{"formula": "Ba4AuAg2", "sg": "C2/m", "case": "(010) surface, 12.0 Å film", "xc": "r2SCAN", "DOS within ~0.2 eV of EF [states/eV per atom]": 0.807}
{"formula": "V2PdAuS4", "sg": "P-3m1", "xc": "PBEsol", "DOS within ~0.4 eV of EF [states/eV per atom]": 0.389}
{"formula": "Ir₃Fe", "sg": "Pm3̄m, #221", "xc": "PBEsol+DMFT", "long-time d-shell moment in the paramagnet (maximum over sites) [μB]": 1.161, "maximum instantaneous local moment of a d shell [μB]": 2.172}
{"formula": "Cu₄MgCa₂Si₃", "sg": "P4̄m2, #115", "case": "Sb_Si (4-fold site), 1 of 12 replaced", "xc": "HSE06", "DOS within ~0.4 eV of EF [states/eV per atom]": 0.315}
{"formula": "Cu₃NiSr₂Si₂", "sg": "P3m1, #156", "case": "neutral Si_Cu (site 1 of 3), 32 atoms/cell", "xc": "BEEF-vdW", "DOS within ~0.4 eV of EF [states/eV per atom]": 0.419}
{"formula": "CaSr₁₁", "sg": "P4/mmm, #123", "case": "neutral Srᵢ, strontium-rich, 24 atoms/cell", "xc": "r2SCAN", "E_form [eV]": 2.1}
{"formula": "ordered ZnS₀.₆Te₀.₄", "sg": "Cm, #8", "xc": "LDA", "calculated HOMO-LUMO energy gap ΔEHL [eV]": 0.029}
{"formula": "ordered In₀.₈Al₀.₂P₀.₄Sb₀.₆(100)", "sg": "C2, #5", "case": "thickness t = 4.9 Å", "xc": "PBEsol", "ionization energy [eV]": 4.5}
{"formula": "SnK₂I₆", "sg": "P2₁/c, #14", "xc": "rSCAN", "calculated bandgap energy [eV]": 1.1}
{"formula": "Hf₂PSe₂", "sg": "R3̄m, #166", "xc": "HSE06+D3(BJ)", "calculated bandgap energy [eV]": 0.0}
{"formula": "Mo₅V₂(100)", "sg": "C2/m, #12", "case": "thickness t = 9.6 Å", "xc": "r2SCAN", "surface energy γ [J m⁻²]": 3.4}
{"formula": "Ni3Cu2Al5", "sg": "Cmmm", "case": "(100) surface, 8.1 Å film", "xc": "r2SCAN", "surface energy γ [J m⁻²]": 1.5}
{"formula": "CuRh₃Mg₄(100)", "sg": "I4/mmm, #139", "case": "thickness t = 8.7 Å", "xc": "r²SCAN+rVV10", "E_vac − EF [eV]": 4.2}
{"formula": "PdFr₂F₄", "sg": "P4/mmm, #123", "case": "Al_Pd, 1 of 4 replaced", "xc": "r²SCAN+D3(BJ)-ATM", "calculated largest spacing between adjacent energy levels near the Fermi level [eV]": 1.653, "calculated HOMO-LUMO energy gap ΔEHL [eV]": 0.000}
{"formula": "La3CoAl3Sn2", "sg": "P-62m", "case": "(10-10) surface, 12.8 Å film", "xc": "HSE06", "calculated bandgap energy [eV]": 0.0}
{"formula": "L10 CuAu", "case": "Cd_Au, 1 of 16 replaced", "xc": "LDA", "remark": "doubtful: it includes the strain energy of another functional's geometry", "substitutional energy [eV]": 0.1}